First-principles data

formula; symmetry; functional; result
NpLa₃O₆Cl₃; P6₃/m, no. 176; DFT-r2SCAN; "nearest neighbours (Np–O) 2.08 Å; nearest neighbours (La–O) 2.45 Å; nearest neighbours (La–Cl) 3.05 Å"
BiAc₂Tl₃S₆; C2/m, no. 12; r2SCAN+rVV10; "nearest neighbours (Bi–S) 2.85 Å; nearest neighbours (Ac–S) 2.97 Å; nearest neighbours (Tl–S) 3.21 Å"
Bi₂Pd₂La; P4/nmm, no. 129; r2SCAN+rVV10; "nearest neighbours (Pd–Bi) 2.64 Å; nearest neighbours (La–Pd) 3.45 Å"
KClO₄; Pnma, no. 62; DFT-r2SCAN; "nearest neighbours (Cl–O) 1.44 Å; nearest neighbours (K–O) 2.82 Å"